First-principles data

Formula & Symmetry & System & Functional & Remark & Result & experiment \\
\hline
an extra Ru atom in amorphous GeSe2 & - & mean over cells' lowest sites & PBEsol on r2SCAN geometries & not checked against measurements; a learned potential made the glass; the guest binds to a flaw of the glass in some cells; this method may prefer other sites; an electronic state is unsure & transition level above valence band (+1/0) 0.10 eV & - \\
β-silicon nitride & - & $\mathrm{H_{N}}$, 2c site, 3-fold coordinated by silicon, average site–Si distance 1.73 Å & DD-RSH-CAM & the carriers may be the host's own; a charge may not be stable & transition level above valence band (-2/-3) 6.52 eV; transition level below conduction band (-2/-3) 0.36 eV & - \\
monoclinic IGZO & P2/m, monoclinic & $\mathrm{N_{O}}$–$\mathrm{V_{In}}$ complex, ordered cations, ground-state configuration in each charge state & HSE06 & its two charges lie on unlike sites or axes; one charge is only metastable; not checked against measurements & transition level above valence band (+1/0) 2.30 eV; pressure coefficient of the transition level's height above the valence band (+1/0) 10 meV/GPa; pressure coefficient of the transition level's depth below the conduction band (+1/0) 13 meV/GPa & - \\
tetragonal barium titanate & - & $\mathrm{Ru_{Ba}}$ & DD-RSH-CAM & the perfect host is probably unstable at 0 K; less sure for a partly filled d or f shell; a charge may not be stable & transition level above valence band (+2/+1) 2.58 eV; transition level below conduction band (+2/+1) 1.77 eV; transition level above valence band (+1/0) 2.80 eV; transition level below conduction band (+1/0) 1.55 eV; transition level above valence band (-1/-2) 4.17 eV; transition level below conduction band (-1/-2) 0.19 eV & - \\
single N-for-O substitution in an amorphous oxide with cation composition In:Ga:Zn = 1:4:1 & - & O site originally coordinated by two Zn (1.96, 1.98 Å), one Ga (2.02 Å) and one In (2.17 Å) & r2SCAN & a learned potential made the glass; not checked against measurements, and a related check on crystals missed; one site in one model; includes a lasting rearrangement of the glass & transition level above valence band (+1/-1) 1.03 eV & - \\
zinc-blende cadmium sulfide & F$\bar{4}$3m, cubic & $\mathrm{Ga_{Cd}}$ & r2SCAN with HSE06 band edges + a hydrogenic model with r2SCAN's band mass & this method missed its lab check & transition level above valence band (+1/0) 2.08 eV; transition level below conduction band (+1/0) 0.03 eV & CdS (P63mc): defect level below the conduction band = 33.1 meV (for Ga, donor) \\
hexagonal gallium nitride & - & $\mathrm{Ni_{i}}$, lowest formation energy configuration for each q & HSE06 & not checked against measurements & transition level above valence band (+2/+1) 1.26 eV; pressure coefficient of the transition level's height above the valence band (+2/+1) 8 meV/GPa; pressure coefficient of the transition level's depth below the conduction band (+2/+1) 31 meV/GPa & - \\
α-quartz germanium dioxide & - & $\mathrm{Mo_{i}}$ & G0W0 from r2SCAN + r2SCAN relaxation energies & a lower state may be missing; less sure for a partly filled d or f shell; an unsure finite-size correction; the carriers may be the host's own; a charge may not be stable; the host's gap may be too narrow; not converged with the cell's size; not checked against measurements & transition level above valence band (+6/+5) 0.84 eV & - \\
zinc-blende indium phosphide & F$\bar{4}$3m, cubic & $\mathrm{Re_{In}}$ & DD-RSH-CAM & spin-orbit coupling matters here, and is left out; less sure for a partly filled d or f shell & transition level above valence band (+1/0) 0.56 eV; transition level below conduction band (+1/0) 0.89 eV & - \\
C & Fd-3m & vacancy of C, net spin 3 μB at charge -1 and 2 μB at charge -2 & HISS & this method missed its lab check & transition level above valence band (-1/-2) 5.34 eV; transition level below conduction band (-1/-2) 0.68 eV & - \\
vacancy of Se beside a vacancy of Se across the layer in free-standing monolayer SnSe (puckered) & - & - & r2SCAN+rVV10 + spin-orbit coupling & such values missed their lab check & transition level above valence band (0/-1) 0.92 eV; transition level below conduction band (0/-1) 0.39 eV; transition level relative to the vacuum level (0/-1) -3.73 eV & - \\
Ru adatom on free-standing monolayer 2H-MoTe$_{2}$ & - & - & dielectric-dependent range-separated hybrid r2SCAN & the same atoms are lower as another defect; such values missed their lab check & transition level above valence band (+1/0) 0.60 eV; transition level below conduction band (+1/0) 1.30 eV; transition level relative to the vacuum level (+1/0) -4.80 eV; transition level above valence band (0/-1) 1.50 eV; transition level below conduction band (0/-1) 0.41 eV; transition level relative to the vacuum level (0/-1) -3.90 eV & - \\
tetragonal zirconia & - & $\mathrm{Mn_{i}}$ & r2SCAN with HSE06 band edges & a lower state may be missing; less sure for a partly filled d or f shell; the host's gap may be too narrow & transition level above valence band (0/-1) 5.59 eV; transition level below conduction band (0/-1) 0.12 eV & - \\
substitutional Na on the In site in freestanding InSe monolayer & - & - & r2SCAN+rVV10 + spin-orbit coupling & the same atoms are lower as another defect; such values missed their lab check & transition level above valence band (0/-1) 1.24 eV; transition level below conduction band (0/-1) 0.81 eV; transition level relative to the vacuum level (0/-1) -5.00 eV; transition level above valence band (+2/0) -0.23 eV; transition level below conduction band (+2/0) 2.28 eV; transition level relative to the vacuum level (+2/0) -6.47 eV & - \\
4% biaxially tensile-strained free-standing ML 2H-WS$_{2}$ containing one Nb_W defect & - & - & HSE06 & such values missed their lab check & transition level above valence band (0/-1) 0.55 eV; transition level below conduction band (0/-1) 0.83 eV; transition level relative to the vacuum level (0/-1) -5.34 eV & - \\
adatom of O on free-standing pentagonal monolayer PdSe$_{2}$ & - & - & dielectric-dependent range-separated hybrid r2SCAN & depends on the cell's size; such values missed their lab check & transition level above valence band (+1/0) -0.11 eV; transition level below conduction band (+1/0) 2.91 eV; transition level relative to the vacuum level (+1/0) -6.41 eV & - \\
substitutional S on the Zr site in freestanding 1T-ZrS$_{2}$ monolayer & - & - & HSE06 & one charge is never the lowest in HSE06 (negative U); such values missed their lab check & transition level above valence band (0/-1) 2.00 eV; transition level below conduction band (0/-1) 0.06 eV; transition level relative to the vacuum level (0/-1) -5.11 eV; transition level above valence band (-1/-2) 1.73 eV; transition level below conduction band (-1/-2) 0.32 eV; transition level relative to the vacuum level (-1/-2) -5.38 eV & - \\
FeSi-type RuSi & P213 & Br on Si's site & r2SCAN with HSE06 band edges & an unsure finite-size correction; spin-orbit coupling matters here, and is left out; a level near a band edge may be too shallow; may be too deep; only probably shallow; this method missed its lab check & transition level above valence band (+1/0) 0.65 eV; transition level below conduction band (+1/0) 0.09 eV & - \\
orthorhombic hafnium oxide & Pca2$_{1}$, orthorhombic & $\mathrm{Nb_{Hf}}$ & r2SCAN with HSE06 band edges & less sure for a partly filled d or f shell; the host's gap may be too narrow; this method missed its lab check & transition level above valence band (+1/0) 3.90 eV; transition level below conduction band (+1/0) 2.19 eV; transition level above valence band (0/-1) 4.33 eV; transition level below conduction band (0/-1) 1.75 eV; transition level above valence band (-1/-3) 5.38 eV; transition level below conduction band (-1/-3) 0.70 eV & - \\
4% biaxially tensile-strained free-standing ML 2H-WSe$_{2}$ containing one C_Se defect & - & - & r2SCAN+rVV10 & such values missed their lab check & transition level above valence band (0/-1) 1.13 eV; transition level below conduction band (0/-1) -0.01 eV; transition level relative to the vacuum level (0/-1) -4.27 eV & - \\
2H-molybdenum diselenide & P6$_{3}$/mmc, hexagonal & $\mathrm{Zn_{Mo}}$ & HSE06 & - & transition level above valence band (0/-1) 0.11 eV; transition level below conduction band (0/-1) 1.30 eV; transition level above valence band (-1/-2) 1.11 eV; transition level below conduction band (-1/-2) 0.31 eV & - \\
diamond-cubic germanium & Fd$\bar{3}$m, cubic & $\mathrm{Ni_{Ge}}$ & r2SCAN with HSE06 band edges & an unsure finite-size correction; spin-orbit coupling matters here, and is left out; less sure for a partly filled d or f shell; this method missed its lab check & transition level above valence band (0/-1) 0.28 eV; transition level below conduction band (0/-1) 0.48 eV & Ge (Fd-3m): defect level above the valence band = 0.36 eV (for Ni, 300 K, acceptor), defect level below the conduction band = 0.3 eV (for Ni, acceptor) \\
CuAu-I GaAlAs$_{2}$ & - & $\mathrm{Au_{Al}}$, alloy with an ordered atomic arrangement & r2SCAN with HSE06 band edges & spin-orbit coupling matters here, and is left out; less sure for a partly filled d or f shell & transition level above valence band (0/-1) 0.63 eV; transition level below conduction band (0/-1) 1.22 eV; transition level above valence band (-1/-2) 1.06 eV; transition level below conduction band (-1/-2) 0.78 eV & - \\
zinc-blende SiGe & - & $\mathrm{N_{Si}}$, ordered alloy, total magnetic moment 0 μB for q = +1 and 1 μB for q = 0 & r2SCAN & this method missed its lab check & transition level above valence band (+1/0) 0.25 eV; transition level below conduction band (+1/0) 0.52 eV & - \\
HfZrO4 & Cmmm & Br on O's site, on the 4g site with 1 Hf + 2 Zr neighbours at a mean 2.10 Å & DD-RSH-CAM & a lower state may be missing; a charge may not be stable; this method missed its lab check & transition level above valence band (+1/0) 5.78 eV; transition level below conduction band (+1/0) 0.67 eV; transition level above valence band (0/-1) 5.84 eV; transition level below conduction band (0/-1) 0.61 eV & - \\
substitutional Ni on the Hf site in freestanding 1T-HfS$_{2}$ monolayer & - & - & dielectric-dependent range-separated hybrid r2SCAN & such values missed their lab check & transition level above valence band (-1/-2) 1.72 eV; transition level below conduction band (-1/-2) 1.34 eV; transition level relative to the vacuum level (-1/-2) -5.78 eV & - \\
diamond cubic Si & Fd-3m & S on Si's site next to interstitial Ni, net spin 0 μB at charge 0 and 1 μB at charge -1, in a metastable form at charge 0 & HSE06 & it has rearranged away from the named sites & transition level above valence band (0/-1) 0.74 eV; transition level below conduction band (0/-1) 0.40 eV & - \\
interstitial O in amorphous In-Ga-Zn oxide (In:Ga:Zn = 1:3:6) & - & at a site where it rests at charge 0 as a peroxide ion, with O bonded to Zn at 1.96 Å, Zn at 1.98 Å, and O bonded to Zn at 2.01 Å, Zn at 2.07 Å & r2SCAN & a learned potential made the glass; not checked against measurements, and a related check on crystals missed; one site in one model; includes a lasting rearrangement of the glass & transition level above valence band (0/-2) 0.63 eV & - \\
alpha-alumina & - & $\mathrm{C_{Al}}$–$\mathrm{O_{i}}$ complex, lowest formation energy configuration for each q & DD-r2SCAN & not checked against measurements & transition level above valence band (-1/-3) 6.59 eV; pressure coefficient of the transition level's height above the valence band (-1/-3) 24 meV/GPa; pressure coefficient of the transition level's depth below the conduction band (-1/-3) 26 meV/GPa & - \\
Mg_i in amorphous LaAlO$_{3}$ & - & cell average, taking the minimum-energy configuration from each cell & r2SCAN & not checked against measurements; a learned potential made the glass; charge or spin leaves the guest in some cells; a charge between them is left out, as it didn't stay on the guest & transition level above valence band (+2/0) 3.83 eV & - \\
a vacancy of S in free-standing monolayer GaS & - & - & r2SCAN+rVV10 & such values missed their lab check & transition level above valence band (+2/+1) -0.47 eV; transition level below conduction band (+2/+1) 3.27 eV; transition level relative to the vacuum level (+2/+1) -6.96 eV; transition level above valence band (+1/0) 0.12 eV; transition level below conduction band (+1/0) 2.68 eV; transition level relative to the vacuum level (+1/0) -6.37 eV & - \\
tetragonal lead titanate & - & $\mathrm{Cr_{i}}$ & HSE06 & a lower state may be missing; a less sure level; less sure for a partly filled d or f shell; a charge may not be stable; the host's gap is unsure; this method missed its lab check & transition level above valence band (+2/+1) 2.81 eV; transition level below conduction band (+2/+1) 0.34 eV; transition level above valence band (+1/0) 2.92 eV; transition level below conduction band (+1/0) 0.23 eV & - \\